Calculated properties

Q: What does r²SCAN+rVV10 give for the band of the bend of OH bonded to Si (mixed with the Si-O stretch of OH bonded to Si; motion of the slab's own bonds; 2 modes per cell) at the reacting site before the step O-H* + Mo(NtBu)2(NMe2)2 → O-Mo(NtBu)2(NMe2)* + HNMe2 on α-cristobalite SiO2(101) with 4.9 single silanols per nm² (1.6 nm² cell) (remark: not checked against measurements)?
A: The infrared intensity (per cell, field normal to the surface) is 2.3 km/mol.